{"compound": "dual cation-doped m-HfO2 (P21/c) with Y on 6.25% and Sc on 6.25% of cation sites and charge-compensating vacancies on 3.12% of O sites", "system": "no applied stress, one SQS realization with cell contents Hf28Y2Sc2O62", "method": "r2SCAN+rVV10", "remark": "not checked against measurements", "shortest edge of the pseudocubic cell [Å]": 5.134, "middle edge of the pseudocubic cell [Å]": 5.173, "longest edge of the pseudocubic cell [Å]": 5.286}
{"compound": "gas-phase ion-pair formation e⁻ + SiF3(NEt2) → SiF2(NEt2)⁺ + F⁻ + e⁻", "method": "PBE0-D3(BJ)//ωB97X-D3(BJ)", "remark": "not checked against measurements", "thermochemical threshold energy at 0 K [eV]": 10.51}
{"compound": "trimethyl(pyrrolidino)silane adsorbed on 4H-SiC(0001), with one OH on each top Si atom", "system": "coverage 1.02 per nm², intact", "method": "r2SCAN+rVV10", "remark": "an idealized termination", "shortest hydrogen bond (O-H···N, from the surface's H to the acceptor) [Å]": 1.91, "largest change in Si-N bond length on adsorption [Å]": 0.033, "largest change in C-N bond length on adsorption [Å]": 0.030}
{"compound": "reaction of HF with GeH(OH)3 in water to give H2 and GeF(OH)3", "system": "non-ionized species at 1 mol·L⁻¹ in pure water, solvent not modeled explicitly", "method": "LC-ωPBE-D3(BJ)/SMD//B3LYP-D4", "remark": "checked against only a few measurements; the continuum hydrates HF too weakly", "Gibbs energy of reaction at 25 °C [kJ/mol]": -34.2}
{"compound": "carbon-doped oxide (SiCOH) with two CH3 for every three Si (amorphous Si27C18O45H54 model)", "system": "one CO2 molecule, at the bottleneck of one simulation cell, centered 1.68 Å from the nearest atom of the unperturbed glass, shortest guest–host contact O···H 2.33 Å", "method": "r2SCAN+rVV10", "remark": "not checked against measurements; the glass is a bond-switching model", "barrier to permeation (highest point of the easiest path through the glass, relative to the free gas) [eV]": 0.05, "barrier to diffusion (highest point of the easiest path through the glass, relative to the lowest site) [eV]": 0.49, "zero-point correction to the barrier to permeation [eV]": 0.02}
{"compound": "bare platinum(111)", "system": "tricarbonyl(1,3-cyclohexadiene)ruthenium adsorbed, 1.07 nm² of surface per supercell", "method": "transition-state theory on optB88-vdW//r2SCAN+rVV10", "remark": "not checked against measurements; its electronic state is in doubt; the adsorbed molecule has a nearly broken bond", "Arrhenius activation energy of molecular desorption (250 °C) [eV]": 2.44, "log10 of the rate constant of molecular desorption in s⁻¹ (150 °C)": -9.0, "log10 of the rate constant of molecular desorption in s⁻¹ (250 °C)": -3.4, "log10 of the rate constant of molecular desorption in s⁻¹ (350 °C)": 0.3, "log10 of the rate constant of molecular desorption in s⁻¹ (450 °C)": 3.0}
{"compound": "bare W(110)", "system": "(cyclopentadienyl)tris(dimethylamido)hafnium adsorbed on a full inhibitor layer of pyridine (bound by pyridine → C5H4N* + ½ H2; 4.7 per nm²), less one molecule per cell,, 1.48 nm² cell", "method": "r2SCAN+rVV10", "remark": "not checked against measurements", "molecular adsorption energy (negative if bound) [eV]": -1.14}
{"compound": "gas-phase ligand exchange ScCp3 + AlH3 → ScHCp2 + AlH2Cp", "method": "r2SCAN-D4//ωB97X-D3(BJ)", "remark": "not checked against measurements", "reaction enthalpy at 298 K [kJ/mol]": 27.4}